Computed values

anatase-phase TiO<sub>2</sub> (space group I41/amd) with 6.25% of the Ti atoms replaced by Sb (1.8×10²¹ cm⁻³), periodic array of neutral dopants, at the undoped r2SCAN lattice, no spin-orbit coupling
functional: LAK on r2SCAN geometries
remark: not checked against measurements
Fermi energy measured from the bottom of the conduction band in the dopant-free host with as many added electrons and a uniform neutralizing background: 0.438 eV

AlP (F-43m) with Si on 6.25% of the Al sites (1.5×10²¹ cm⁻³), periodic array of neutral dopants, at the undoped r2SCAN lattice, no spin-orbit coupling
functional: r2SCAN meta-GGA
remark: not checked against measurements
E<sub>F</sub> − E<sub>CBM</sub>: 0.467 eV

GaSb (F-43m) with S on 6.25% of the Sb sites (1.1×10²¹ cm⁻³), periodic array of neutral dopants, at the undoped r2SCAN+rVV10 lattice, no spin-orbit coupling
functional: LAK on r2SCAN geometries
remark: not checked against measurements; the band is ill-defined at some k-points; the Fermi level is uncertain; the sampled k-points may miss some valleys
E<sub>F</sub> − E<sub>CBM</sub>: 0.774 eV

MgZnO2 (Pmc21) with Al on 3.12% of the Zn sites (6.6×10²⁰ cm⁻³), ordered alloy, periodic array of neutral dopants, at the undoped r2SCAN lattice, no spin-orbit coupling
functional: r2SCAN meta-GGA
remark: not checked against measurements
ε<sub>F</sub> − ε<sub>c</sub> for rigid undoped-host bands at matched electron concentration: 0.752 eV
density of states at E<sub>F</sub> with the host bands unperturbed and E<sub>F</sub> shifted to give the same electron concentration: 1.6e+21 per eV per cm³

rutile GeO<sub>2</sub> (P42/mnm) doped with H on 3.12% of the O sites (2.2×10²¹ cm⁻³), periodic array of neutral dopants, at the undoped r2SCAN lattice, no spin-orbit coupling
functional: HSE06 on r2SCAN geometries
remark: not checked against measurements; the band is ill-defined, so it's taken as rigid; dopant states pin the Fermi level, so the carrier count is an estimate
E<sub>F</sub> − E<sub>CBM</sub>: 0.979 eV

InAlP2 (P-4m2) with S on 6.25% of the P sites (1.4×10²¹ cm⁻³), ordered alloy, periodic array of neutral dopants, at the undoped r2SCAN lattice, no spin-orbit coupling
functional: HSE06 on r2SCAN geometries
remark: not checked against measurements; the sampled k-points may miss some valleys
Fermi energy measured from the bottom of the conduction band in the dopant-free host with as many added electrons and a uniform neutralizing background: 0.437 eV

bulk InSb (F-43m) in which 1.56% of the antimony sites are occupied by tellurium (impurity density 2.3×10²⁰ cm⁻³), periodic array of neutral dopants, at the undoped r2SCAN+rVV10 lattice, no spin-orbit coupling
functional: TASK on r2SCAN geometries
remark: not checked against measurements
ε<sub>F</sub> − ε<sub>c</sub> for rigid undoped-host bands at matched electron concentration: 0.899 eV
density of states at E<sub>F</sub> with the host bands unperturbed and E<sub>F</sub> shifted to give the same electron concentration: 1.9e+21 per eV per cm³

bulk AlP (F-43m) in which 1.56% of the phosphorus sites are occupied by sulfur (impurity density 3.8×10²⁰ cm⁻³), periodic array of neutral dopants, at the undoped r2SCAN lattice, no spin-orbit coupling
functional: r2SCAN meta-GGA
remark: not checked against measurements
ε<sub>F</sub> − ε<sub>c</sub> for rigid undoped-host bands at matched electron concentration: 0.234 eV
density of states at E<sub>F</sub> with the host bands unperturbed and E<sub>F</sub> shifted to give the same electron concentration: 2.7e+21 per eV per cm³

rutile GeO<sub>2</sub> (P42/mnm) doped with Sb on 2.08% of the Ge sites (7.5×10²⁰ cm⁻³), periodic array of neutral dopants, at the undoped r2SCAN lattice, no spin-orbit coupling
functional: TASK on r2SCAN geometries
remark: not checked against measurements
E<sub>F</sub> − E<sub>CBM</sub>: 0.799 eV

fluorine-doped cubic SrTiO<sub>3</sub> (space group Pm-3m), 1.23% O-site substitution, 6.2×10²⁰ cm⁻³, periodic array of neutral dopants, at the undoped r2SCAN lattice, no spin-orbit coupling
functional: TASK on r2SCAN geometries
remark: not checked against measurements; forms that distort the whole host were lower
Fermi energy measured from the bottom of the conduction band in the dopant-free host with as many added electrons and a uniform neutralizing background: 0.103 eV

cubic SrTiO3 (Pm-3m) with H on 2.08% of the O sites (1.0×10²¹ cm⁻³), periodic array of neutral dopants, at the undoped r2SCAN lattice, no spin-orbit coupling
functional: r2SCAN meta-GGA
remark: not checked against measurements
Fermi energy measured from the bottom of the conduction band in the dopant-free host with as many added electrons and a uniform neutralizing background: 0.153 eV

C2/m β-Ga<sub>2</sub>O<sub>3</sub> with 5.56% I-for-O substitution (3.2×10²¹ dopants per cm³), periodic array of neutral dopants, site beside 3 Ga (1 of them tetrahedral), at the undoped r2SCAN lattice, no spin-orbit coupling
functional: r2SCAN meta-GGA
remark: not checked against measurements
ε<sub>F</sub> − ε<sub>c</sub> for rigid undoped-host bands at matched electron concentration: 1.895 eV
density of states at E<sub>F</sub> with the host bands unperturbed and E<sub>F</sub> shifted to give the same electron concentration: 3.6e+21 per eV per cm³

Pmc21 MgZnO<sub>2</sub> doped with 2.6×10^21 cm^-3 F on O sites (6.25% substitution), ordered alloy, periodic array of neutral dopants, site beside 2 Mg and 2 Zn, at the undoped r2SCAN lattice, site symmetry m, no spin-orbit coupling
functional: TASK on r2SCAN geometries
remark: not checked against measurements; another form is close in energy, and other methods may prefer it
Fermi energy measured from the bottom of the conduction band in the dopant-free host with as many added electrons and a uniform neutralizing background: 1.511 eV

bulk GaSb (F-43m) in which 1.56% of the antimony sites are occupied by tellurium (impurity density 2.7×10²⁰ cm⁻³), periodic array of neutral dopants, at the undoped r2SCAN+rVV10 lattice, no spin-orbit coupling
functional: LAK on r2SCAN geometries
remark: not checked against measurements; the sampled k-points may miss some valleys
Fermi energy measured from the bottom of the conduction band in the dopant-free host with as many added electrons and a uniform neutralizing background: 0.348 eV

MgZnO<sub>2</sub>:Sb (Pmc2₁, No. 26) with Sb substituting for 3.12% of the Zn (6.6×10²⁰ cm⁻³), ordered alloy, periodic array of neutral dopants, at the undoped r2SCAN lattice, site symmetry m, no spin-orbit coupling
functional: r2SCAN meta-GGA
remark: not checked against measurements; another form is close in energy, and other methods may prefer it
E<sub>F</sub> − E<sub>CBM</sub>: 0.581 eV

bulk BP (F-43m) in which 1.56% of the phosphorus sites are occupied by tellurium (impurity density 6.7×10²⁰ cm⁻³), periodic array of neutral dopants, at the undoped r2SCAN lattice, no spin-orbit coupling
functional: TASK on r2SCAN geometries
remark: not checked against measurements
ε<sub>F</sub> − ε<sub>c</sub> for rigid undoped-host bands at matched electron concentration: 0.199 eV
density of states at E<sub>F</sub> with the host bands unperturbed and E<sub>F</sub> shifted to give the same electron concentration: 4.9e+21 per eV per cm³

P6₃mc phase of ZnO with 1.39% of its oxygen atoms replaced by iodine (5.9×10²⁰ cm⁻³), periodic array of neutral dopants, at the undoped r2SCAN lattice, no spin-orbit coupling
functional: TASK on r2SCAN geometries
remark: not checked against measurements
E<sub>F</sub> − E<sub>CBM</sub>: 0.791 eV